Compound	System	Method	Remark	Result
H + Zn system (two neutral atoms in free space)	energies in the center-of-mass system, collision at zero impact parameter, lowest state found	scalar-relativistic r²SCAN	not checked against measurements	internuclear separation at closest approach for E = 1 eV 1.132 Å; internuclear separation at closest approach for E = 3 eV 1.024 Å; internuclear separation at closest approach for E = 10 eV 0.840 Å; internuclear separation at closest approach for E = 30 eV 0.635 Å; internuclear separation at closest approach for E = 100 eV 0.4279 Å; internuclear separation at closest approach for E = 300 eV 0.2841 Å
Fe + Pt system (two neutral atoms in free space)	energies in the center-of-mass system, collision at zero impact parameter, lowest state found	scalar-relativistic Hartree-Fock	not checked against measurements	internuclear separation at closest approach for E = 300 eV 0.862 Å; internuclear separation at closest approach for E = 1000 eV 0.649 Å; internuclear separation at closest approach for E = 3000 eV 0.4717 Å
an isolated pair of neutral Li and Ca atoms	lowest electronic state found, head-on collision, by centre-of-mass energy	scalar-relativistic MP2	not checked against measurements	internuclear separation at closest approach for E = 1000 eV 0.2483 Å; internuclear separation at closest approach for E = 3000 eV 0.1319 Å
an isolated pair of neutral Sn and Os atoms	lowest electronic state found, head-on collision, by centre-of-mass energy	scalar-relativistic LDA	not checked against measurements; lacks spin-orbit coupling, which matters here	internuclear separation at closest approach for E = 1 eV 1.881 Å; internuclear separation at closest approach for E = 3 eV 1.828 Å; internuclear separation at closest approach for E = 10 eV 1.697 Å; internuclear separation at closest approach for E = 30 eV 1.500 Å; internuclear separation at closest approach for E = 100 eV 1.236 Å